Computed values

Sr2Ca2Sb2Se (I4/mmm) by GLLB-SC => average electron effective mass 0.34 mₑ